Simulation summary

1. Hf<sub>4</sub>Ta<sub>2</sub>TiZrGe<sub>4</sub> in No. 25: SOGGA (remark: doubtful: it includes the strain energy of another functional's geometry) formation enthalpy -0.42 eV/atom
2. PbSr<sub>3</sub>H<sub>2</sub> in No. 63: DFT-r2SCAN formation enthalpy -0.70 eV/atom